When a (110) slab of cubic TiRhCoSn in F-43m (thickness t = 4.4 Å) is calculated with GAM (remark: not the ground state), the N(E) within ~0.2 eV of EF is 0.954 states/eV per atom and the largest local spin magnetic moment μ_spin is 0.146 μB.
We ran r²SCAN+rVV10 on orthorhombic CoNi3Al3 in Imm2 and found that its N(E) within ~0.2 eV of EF is 0.605 states/eV per atom, its spin polarisation near the Fermi level is -24.68 % and its largest local spin magnetic moment μ_spin is 1.629 μB.
When a (001) slab of orthorhombic Ta5NbMo6 in Immm (thickness t = 20.3 Å) is calculated with GGA-PBEsol, the N(E) within ~0.2 eV of EF is 0.732 states/eV per atom.
When hexagonal Ti4GaAlN2 in P-6m2 is calculated with BEEF-vdW, the N(E) within ~0.2 eV of EF is 0.453 states/eV per atom.
We ran r²SCAN+D3(BJ) on tetragonal V3Te2 in I4/mmm and found that its N(E) within ~0.2 eV of EF is 0.732 states/eV per atom.
When tetragonal BaSr4Zn in P4/mmm is calculated with GGA-PBEsol, the N(E) within ~0.2 eV of EF is 1.269 states/eV per atom, the Hill-averaged shear modulus GH is 8.27 GPa, the Hill-averaged Young's modulus is 20.75 GPa, the C11 is 33.50 GPa, the C12 is 1.30 GPa and the C13 is 9.89 GPa.
We ran rev-vdW-DF2 on a (001) slab of tetragonal VMo2 in I4/mmm (thickness t = 18.4 Å) and found that its N(E) within ~0.2 eV of EF is 1.025 states/eV per atom.
We ran AM05 on a (10-10) slab of hexagonal Ti3Cu4Si2 in P-62m (thickness t = 10.5 Å) and found that its N(E) within ~0.2 eV of EF is 0.630 states/eV per atom.
We ran r²SCAN+D3(BJ) on a 2D form of tetragonal Ti2SiAsTe2 in P-4m2 (1L nanosheet) and found that its N(E) within ~0.2 eV of EF is 0.323 states/eV per atom.
We ran BEEF-vdW on hexagonal V4InC2As in P-6m2 and found that its N(E) within ~0.2 eV of EF is 0.659 states/eV per atom.
When a (101) slab of tetragonal Nb5WMn4 in P4/mmm (thickness t = 9.0 Å) is calculated with HSE, the N(E) within ~0.2 eV of EF is 0.477 states/eV per atom, the spin polarisation near the Fermi level is 1.24 % and the largest local spin magnetic moment μ_spin is 4.224 μB.
We ran HSE on the (100) surface of La2Ni2Ga in Cmmm (7.9 Å film) and found that its N(E) within ~0.2 eV of EF is 0.537 states/eV per atom.
When the (010) surface of Sc5HfN6 in C2/m (4.7 Å film) is calculated with HSE, the N(E) within ~0.2 eV of EF is 0.165 states/eV per atom.
We ran GGA-PBEsol on a (100) slab of tetragonal Sc3Pd2 in P4/mbm (thickness t = 7.3 Å) and found that its N(E) within ~0.2 eV of EF is 1.252 states/eV per atom.
We ran MS-B86bl on a (11-20) slab of rhombohedral Mg4RhPd2Au in R-3m (thickness t = 11.1 Å) and found that its N(E) within ~0.2 eV of EF is 0.370 states/eV per atom.
We ran GGA-PBEsol on a (10-10) slab of hP6-WB2 (thickness t = 7.6 Å) and found that its N(E) within ~0.2 eV of EF is 0.289 states/eV per atom.